First-principles data

hexagonal CInTi₂ (P6₃/mmc, No. 194) by r2SCAN+rVV10 -> calculated bandgap 0.00 eV [measured: band gap 0 eV (a metal, no gap)]
CdAg (P4/nmm), on the lattice of AuAg by vdW-DF3-opt1 -> calculated bandgap 0.00 eV [measured: unstrained CdAg (Pm-3m): band gap 0 eV (metallic, no gap)]
CsKAgSb (P21/m) by HSE06 -> calculated bandgap 1.64 eV
Mg3Nd (Fm-3m) by HSE12 -> calculated bandgap 0.00 eV